Computed values

gaseous B(SiCl3)Cl2, name: dichloro(trichlorosilyl)borane by G0W0@ωB97X-D3(BJ)//ωB97X-D3(BJ) (remark: not checked against measurements) -> E_B of occupied level 11 (numbered from the HOMO, degenerate levels grouped) 25.7 eV, E_B of occupied level 12 (numbered from the HOMO, degenerate levels grouped) 26.5 eV, E_B of occupied level 13 (numbered from the HOMO, degenerate levels grouped) 26.9 eV